DFT results

| Formula | Space group | Case | Method | Result |
|---|---|---|---|---|
| GePd₆Si₂ | P6̄2m | +1.5% uniaxial strain parallel to [112̄0] | DFT (PBEsol) | DOS near E_F (about ±0.2 eV) 0.223 states/eV per atom; total energy per atom referenced to zero strain 0.969 meV atom⁻¹; axial stress under uniaxial loading (tensile positive) 1.389 GPa |
| CNiSi | F4̄3m | - | DFT (PBEsol) | DOS near E_F (about ±0.2 eV) 0.286 states/eV per atom; ⟨v_F⟩ 4.821 10⁵ m/s |